DFT results

cubic niobium [Im-3m, cubic], one oxygen atom captured by a single vacancy, nearest neighbors of O: 5 Nb by PBEsol on rescaled r2SCAN geometries (remark: not checked against measurements) → ZPE-uncorrected E_bind(O_i–vacancy) with attraction taken as positive 0.85 eV, Eb(O–vacancy) for interstitial O (positive = bound, incl. r²SCAN ZPE) 0.86 eV
cubic trimolybdenum silicide [Pm-3n, cubic], bound O–vacancy pair, with the vacancy on the Mo site,, O coordinated by 1 Si and 2 Mo by r2SCAN+rVV10 on rescaled r2SCAN geometries (remark: not checked against measurements) → ZPE-uncorrected E_bind(O_i–vacancy) with attraction taken as positive 2.18 eV, Eb(O–vacancy) for interstitial O (positive = bound, incl. r²SCAN ZPE) 2.21 eV
CoSi [P213], O trapped at a vacancy of Co, O next to 2 Si and 1 Co by r²SCAN (remark: not checked against measurements) → ZPE-uncorrected E_bind(O_i–vacancy) with attraction taken as positive 1.71 eV, ZPE-corrected binding energy of interstitial oxygen to the vacancy (positive for attraction) 1.73 eV
tetragonal titanium aluminide [P4/mmm, tetragonal], bound O–vacancy pair, with the vacancy on the Al site,, 1 Al and 4 Ti around O, with one Ti hop giving V_Ti + Ti_Al by r2SCAN+rVV10 on rescaled r2SCAN geometries (remark: not checked against measurements; run without spin, though r2SCAN would give the crystal moments) → ZPE-uncorrected E_bind(O_i–vacancy) with attraction taken as positive 1.47 eV, Eb(O–vacancy) for interstitial O (positive = bound, incl. r²SCAN ZPE) 1.48 eV